Simulation summary

[PBE] ordered In0.75Ga0.25As (P-43m), neutral indium vacancy (V_In), 32-atom simulation cell: average nearest-neighbor outward relaxation at the defect site = -0.314 Å, displacement d_max of the most displaced host atom = 0.329 Å
[LDA] PtS3TeW (P3m1), neutral sulfur antisite on the platinum site (S_Pt), 24-atom simulation cell: density of states within about 0.4 eV of the Fermi energy = 0.384 states/eV per atom
[PBE] CNZr2 (R-3m): density of states within about 0.4 eV of the Fermi energy = 0.255 states/eV per atom
[PBEsol] GePd6Si2 (P-62m): average volume per atom = 14.2 Å3/atom
[PBE+D3(BJ)] selenium (P3121), neutral vacancy (V_Se), 27-atom simulation cell: average nearest-neighbor outward relaxation at the defect site = -0.118 Å, displacement d_max of the most displaced host atom = 0.153 Å
[PBE] Ni2In3 (P-3m1), neutral In vacancy (6-fold site), 30-atom cell: average nearest-neighbor outward relaxation at the defect site = 0.074 Å, displacement d_max of the most displaced host atom = 0.238 Å
[PBE+D4] ordered Cs0.5Rb0.5H (R-3m) (remark: doubtful: it includes the strain energy of another functional's geometry): heat of formation = -0.27 eV/atom
[PBE] InLa6Mg (Cm), neutral lanthanum vacancy (V_La) (site 4 of 6), 24-atom simulation cell: density of states within about 0.4 eV of the Fermi energy = 1.411 states/eV per atom